| compound | symmetry | case | method | remark | highest optical phonon frequency at Γ [cm-1] |
|---|---|---|---|---|---|
| C1 Mo2 Zn1 | R3m | - | PET-OMAD-S (machine-learned potential) | without LO-TO splitting | 659 |
| Ga2 In3 N7 Sc2 | I4mm | - | PET-OMat-S (machine-learned potential) | without LO-TO splitting | 659 |
| Co2 Ga1 Ge1 | Fm$\bar{3}$m | - | PET-OMat-S (machine-learned potential) | without LO-TO splitting | 206 |
| Mg1 Pt6 Ta1 | P4/mmm | - | DFT-HSE06 | without LO-TO splitting | 279 |
| Cu2 Lu1 Mg1 | P4/mmm | - | DFT-PBEsol | without LO-TO splitting | 248 |
| Ca1 Mg1 Sb1 | I4/mmm | - | PET-OMat-S (machine-learned potential) | without LO-TO splitting | 232 |
| Ag3 Cd2 O6 P1 | C2/m | - | MACE-MPA-0 (machine-learned potential) | without LO-TO splitting | 659 |
| C5H5N3Te | P-1 | - | rVV10 | without LO-TO splitting | 3336 |
| CuPt-ordered Ga2PAs | R3m | at 1.5 GPa | DFT (LDA) | without LO-TO splitting | 369 |
| Mo1 Nb1 Ti6 | P4/mmm | - | SevenNet-l3i5 (machine-learned potential) | without LO-TO splitting | 195 |
| BaCdBiH | P4/nmm | - | SevenNet-l3i5 (machine-learned potential) | without LO-TO splitting | 756 |
| Al3 In3 N5 Sb1 | P3m1 | - | PET-MAD-S 1.6 (machine-learned potential) | without LO-TO splitting | 769 |